Task: estimate the BLYP result for SrLa2InN in P4/mmm.
Answer: density of states within about 0.4 eV of the Fermi level 0.647 states/eV per atom

Q: What does hybrid DFT (HSE06) give for MgCd3SSe3 in R3m, no. 160 ((0001) in-plane biaxial strain of -1%)?
A: The calculated smallest direct gap is 1.833 eV, the energy relative to the unstrained cell is 1.578 meV/atom and the mean in-plane stress, positive in tension is -0.927 GPa.

Task: estimate the hybrid DFT (HSE06) result for Cs2PtCl2Br2 in Pmm2.
Answer: calculated band gap 3.38 eV

Q: What does r2SCAN+SOC give for ZrPtPdAu in Pmmm?
A: The formation energy is -0.67 eV/atom.

Q: What does mBEEF give for Ba3SrNb2O9 in P-3m1, no. 164?
A: The calculated smallest direct gap is 3.510 eV.

Task: estimate the PET-OMAD-S (machine-learned potential) result for PdAgO2 in P2/m.
Answer: volume 13.0 Å³/atom

Q: What does DFT (PBEsol) give for Cs2TlInO4 in P2/m, no. 10?
A: The formation energy is -1.25 eV/atom.

Q: What does HSE12 give for BaSrAg2S2Se in Cm, no. 8 (P = 3 GPa)?
A: The calculated smallest direct gap is 2.322 eV.

Q: What does DFT (LDA) give for Ti3Ta6Mo2W in Immm?
A: The density of states within about 0.4 eV of the Fermi level is 1.174 states/eV per atom.

Task: estimate the DFT (r2SCAN) result for Mg2ZnO3 in I4/mmm, no. 139 (P = 16 GPa).
Answer: change in volume -7.317 %

Q: What does HISS give for ZrPd2 in Fmmm, no. 69?
A: The calculated band gap is 0.00 eV.

Q: What does hybrid DFT (HSE06) give for MgIn2SnAs4 in I-42m, no. 121 (P = 0.5 GPa)?
A: The calculated band gap is 0.89 eV.